{"formula": "HF2⁻-induced splitting of WO2(OH)-OWO2OH (WO3 model cluster) at its W–O bond under aqueous conditions", "case": "3 additional explicit H₂O, etchant at 1 mol L⁻¹, path starting with binding of the new group at the metal center", "xc": "ωB97M-V/C-PCM//B3LYP-D4", "remark": "this method missed its lab check; includes the metal's uptake of water; the metal may hold too few waters; forms with a further bridge, which can be much lower, were left out", "product-complex free energy at 25 °C, referenced to the free reactants [kJ mol⁻¹]": -133.8}
{"formula": "a-InGaO (In:Ga = 1:2)", "case": "In atom (bonded to 6 O; 3.93 Å from the defect) at an O vacancy (charge 0; the missing O was bonded to 3 Ga; nearest metals Ga at 1.5 Å, In at 2.2 Å, Ga at 2.8 Å, Ga at 2.9 Å and Ga at 3.4 Å)", "xc": "HSE06 on r2SCAN geometries", "remark": "such values missed their lab check, which had only other elements; a learned potential made the glass; the sign means little, as η is near 1", "¹¹⁵In C_Q [MHz]": -147}
{"formula": "magnesium-doped ZnS, rocksalt phase, doping level 33.3% of cation sites", "case": "zero external stress, random alloy modelled by one Zn32Mg16S48 SQS", "xc": "r2SCAN+rVV10", "remark": "this method missed its lab check", "energy difference from the wurtzite phase, E − E_wurtzite [meV per formula unit]": 333.0}
{"formula": "InGaZnO4 (amorphous, quench rate = 3 K/ps)", "case": "Ga atom (bonded to 5 O; 3.59 Å from the defect) at interstitial H (charge +1; as a hydroxyl; nearest metals Ga at 2.3 Å, Ga at 2.6 Å, In at 2.8 Å, Zn at 2.9 Å and In at 3.0 Å)", "xc": "r²SCAN", "remark": "not checked against measurements; a learned potential made the glass; includes a lasting rearrangement of the glass; without the cell's charged background, about 0.2 eV higher per unit of positive charge; with the core hole its sign may differ", "initial-state contribution to the Ga 1s binding energy shift from the average over Ga atoms in the defect-free film [eV]": -0.13, "defect-induced initial-state shift in the Ga 1s binding energy of the same atom [eV]": -0.39}
{"formula": "dissociation of adsorbed CH3OH to adsorbed CH3 and OH on the Ir(211) surface with CO preadsorbed at a coverage of 9.1 nm⁻²", "case": "periodic surface cell of 1.09 square nanometres", "xc": "r2SCAN+rVV10//rev-vdW-DF2", "remark": "the same calculation in rev-vdW-DF2 missed its lab check on clean surfaces' barriers; only an estimate, as no saddle converged", "forward barrier Ea,fwd, referenced to the adsorbed reactant [eV]": 1.80, "activation barrier for the back reaction starting from separately adsorbed products [eV]": 1.40, "ETS relative to the gas-phase reactant [eV]": 0.94, "ΔEa,app (covered − clean), with gas-phase reference states [eV]": 0.45}
{"formula": "a-InGaZnO (In:Ga:Zn = 1:1:2)", "case": "O atom (bonded to 2 In and 2 Zn at 2.01 to 2.21 Å), defect-free quenched configuration #8", "xc": "r2SCAN with semicore states", "remark": "such values missed their lab check; a learned potential made the glass", "¹⁷O quadrupolar coupling constant C_Q [MHz]": 3.43}
{"formula": "hydroxylated (101) surface of α-cristobalite SiO2, 4.9 OH nm⁻², all single silanols", "case": "reaction O-ZnMe* + H → O-Zn* + CH4 (ligand's removal by a hydrogen atom; following O-H* + ZnMe2 → O-ZnMe* + CH4; the grafted Zn is bonded to one O of the surface), 1.63 nm² simulation cell", "xc": "RPBE//r2SCAN+rVV10", "remark": "not checked against measurements", "activation barrier relative to the adsorbed state [eV]": 0.41, "TS energy vs. separated reactants [eV]": 0.45, "activation energy of the reverse reaction starting from the adsorbed products [eV]": 1.92, "energetic span of the reaction path, desorption included (largest rise from any state to a later one) [eV]": 0.45}
{"formula": "bulk rock salt (Fm-3m) ZnO", "xc": "PBEsol on r2SCAN+rVV10 geometries", "remark": "not checked against measurements", "ΔE vs. bulk WZ (P63mc) [meV per cation]": 226.5}
{"formula": "Se solute at the Σ5(210)[001] STGB in bcc Mo", "case": "one impurity atom per 0.89 nm²", "xc": "r²SCAN", "remark": "not checked against measurements", "E(solute at its as-cleaved free-surface site) − E(solute on a substitutional site in bulk Mo) [eV]": -4.48}
{"formula": "cubic ordered In0.25Al0.75P", "sg": "P-43m", "case": "Sb atom occupying a P lattice site, ordered alloy", "xc": "r2SCAN with HSE06 band edges", "zero-phonon energy for electron capture at a centre of charge +1 [eV]": 2.21, "Franck–Condon relaxation energy on electron trapping by the +1 charge state [eV]": 0.18, "⟨ħω⟩ (e⁻ capture, initial q = +1) [meV]": 33, "lower-bound Huang-Rhys factor for capture of an electron by the defect with charge +1": 5.5, "classical barrier for electron capture by multiphonon emission at a center of charge +1 [eV]": 5.77, "PL band width W(300 K) for electron capture by the +1 state [eV]": 0.24}
{"formula": "a-InZnO (In:Zn = 1:3)", "case": "O atom (of those within 4 Å) whose 1s level changes most at interstitial H (charge -1)", "xc": "LAK on r2SCAN geometries", "remark": "such values missed their lab check; a learned potential made the glass; some sites may ionize in a larger cell; some sites aren't minima in HSE06; some sites include a lasting rearrangement of the glass; most sites probably have a lower form", "⟨abs(C_Q)⟩ of ¹⁷O over 5 sites bonded to 4 Zn [MHz]": 2.73}
{"formula": "a-GaZnO (Ga:Zn = 1:2)", "case": "O atom (bonded to 1 Ga and 2 Zn; 2.86 Å from the defect) at interstitial H (charge -1; as H on metal; nearest metals Ga at 1.6 Å, Zn at 2.9 Å, Zn at 3.1 Å, Ga at 3.2 Å and Zn at 3.4 Å)", "xc": "r²SCAN", "remark": "such values missed their lab check; a learned potential made the glass; usually not the lowest form at this charge", "¹⁷O quadrupolar coupling constant C_Q [MHz]": 4.38, "electric-field-gradient (EFG) asymmetry η": 0.81}
{"formula": "amorphous In-Zn oxide (In:Zn = 1:2)", "case": "Zn atom (bonded to 4 O; to 5 O without the defect; 3.84 Å from the defect) at an O vacancy (charge +2; the missing O was bonded to 2 In and 2 Zn; nearest metals Zn at 1.7 Å, In at 2.2 Å, In at 2.3 Å, Zn at 2.9 Å and Zn at 3.2 Å)", "xc": "LAK on r2SCAN geometries", "remark": "such values missed their lab check; a learned potential made the glass", "⁶⁷Zn quadrupole coupling C_Q (eQV_zz/h) [MHz]": 26.0}
{"formula": "hydroxylated h-La2O3(0001) slab carrying 10.0 OH groups per nm²", "case": "band of the bend of OH bonded to three La (mixed with the antisymmetric La-O stretch of O bonded to Hf and three La; skeletal bend at La bonded to eight O; the 4th highest in wavenumber of 4 such; one mode per cell) at the reacting site before the step O-H* + O-HfCl3* → (O)2HfCl2* + HCl (earlier: HfCl4 binds at O-H and loses Cl as HCl), slab model with a cell area of 1.2 nm²", "xc": "PBEsol", "remark": "such values missed their lab check in r2SCAN+rVV10; one of several forms of this termination; less sure, as it couples to atoms that were held", "harmonic frequency [1/cm]": 409}
{"formula": "substitutional Au on the Ti site in amorphous TiN", "case": "averaged over the different sites", "xc": "r²SCAN", "remark": "not checked against measurements; a learned potential made the glass; some hops differ from the host atom's; some hops don't start from their lowest state; only 2 sites gave a value; sites were chosen for an easy hop of the host's atom", "defect-pair binding energy with a neighbouring V_Ti (positive: attractive, negative: repulsive) [eV]": -0.17}
{"formula": "ferroelectric orthorhombic hafnium oxide", "case": "Y atom occupying a Hf lattice site, charge +1, spin 1, about C1 symmetry, nucleus: O with 3 Hf at 2.07 to 2.18 Å, 6.69 Å from the atom with the most spin", "xc": "r2SCAN on HSE06 geometries", "remark": "a lower, rearranged state exists; the defect's images may have set the spin's place; the electron may be partly the host's own", "¹⁷O quadrupole coupling constant [MHz]": 0.78, "Voronoi atomic spin population ρ [electrons]": 0.057}
{"formula": "Sb-doped ZnTe (F-43m, 5.6×10²⁰ cm⁻³, 3.12% of Te sites substituted)", "case": "ordered neutral dopants, r2SCAN+rVV10 lattice parameters of the pristine host, spin-orbit coupling neglected", "xc": "TASK on r2SCAN geometries", "remark": "not checked against measurements", "depth of the Fermi level below the VBM (pristine host, same hole density, compensating jellium) [eV]": 0.164}
{"formula": "gallium phosphide (GaP)", "case": "Si–Si complex (Si_{Ga}–Si_{Ga}), charge +1, C2v symmetry, local vibrational mode: the 2nd highest of 6, shared by the defect's Si and Si", "xc": "HSE06 at r2SCAN's lattice", "harmonic vibrational frequency (64-site supercell, single k-point) [1/cm]": 456}
{"formula": "an O vacancy with added F near the interface of amorphous Al2O3 on amorphous SiO2", "case": "0.5 Å into the amorphous Al2O3 from interface 2", "xc": "r²SCAN", "remark": "one site in one model; shallow levels aren't counted", "stable charge state q at EF = EV (amorphous Al2O3) [e]": 1, "stable charge state at the CBM of amorphous Al2O3 [e]": -1}
{"formula": "aluminum nitride (AlN)", "case": "Zr–N complex (Zr_{Al}–N_{i}), charge -1, spin 1/2, about C1 symmetry, nucleus: N with 2 Al at 1.78 to 1.89 Å and 1 Zr at 2.04 Å, part of the defect and with the most spin", "xc": "r2SCAN on HSE06 geometries", "remark": "this charge is never the stable one; in a test radical the isotropic part was over 25% off the all-electron value", "a_iso(¹⁴N) [MHz]": 37.0, "¹⁴N anisotropic hyperfine constant b (A∥ = a + 2b) [MHz]": 20.9}
{"formula": "MoSi2", "sg": "I4/mmm", "case": "Hf migration by the vacancy mechanism, on Mo's site, paired with a vacancy of Mo", "xc": "PBEsol on r2SCAN geometries", "remark": "the same calculation in r2SCAN missed its lab check; may not be converged with the cell's size; an upper bound", "activation energy of diffusion at a fixed vacancy concentration [eV]": 5.93}
{"formula": "3C-silicon carbide", "case": "Fe atom occupying a Si lattice site, 3C polytype, charge -1, spin 5/2, about Td symmetry, nucleus: Fe with 4 C at 2.00 to 2.01 Å, part of the defect and with the most spin", "xc": "HSE06", "remark": "transition-metal guests' couplings missed their lab check; the orbital term is left out, and may be large", "principal value of A(⁵⁷Fe) closest to zero [MHz]": -10.6, "⁵⁷Fe hyperfine coupling constant A2 (principal values A1, A2, A3 in order of magnitude) [MHz]": -10.6, "largest-magnitude principal value of the ⁵⁷Fe hyperfine tensor [MHz]": -10.6, "core contribution to A_iso(⁵⁷Fe) [MHz]": -25.0}
{"formula": "adsorbed Nb 2-mer on O-modified W(110) (2×1 adlayer, θ = 1/2, threefold-coordinated sites)", "case": "best structure found, including reacted configurations", "xc": "PBEsol", "remark": "the same calculation in r2SCAN+rVV10 missed its lab check; it reacts with the surface, and a lower structure may well be missing; the program warned about an electronic state", "energy released per atom on forming the adsorbed cluster from free gas-phase atoms (positive if exothermic) [eV]": 7.44}
{"formula": "dmbd release from adsorbed Ru(dmbd)(CO)3, Ru(dmbd)(CO)3* → Ru(CO)3* + dmbd*, on Ru(10-15) at a NH precoverage of 5.9 nm⁻²", "case": "1.69 nm² cell, dmbd: 2,3-dimethylbutadiene", "xc": "harmonic transition-state theory on optB88-vdW//rev-vdW-DF2", "remark": "the same calculation in rev-vdW-DF2 missed its lab check on clean surfaces' barriers; the layer rearranges into a higher form than its reference, and a lower one may exist; the search may have missed a lower arrangement of the layer; may be too fast, as any rise to the separated fragments isn't counted", "decadic logarithm of the reactive sticking coefficient at 300 °C in the absence of blocking by the layer": 0.0}